Computed values

## CsCaHClF (space group Pmmm)
DFT-LDA results
remark: doubtful: it includes the strain energy of another functional's geometry
energy of mixing from CsCaHF2 and CsCaHCl2 in the P4/mmm structure: 52.14 meV/atom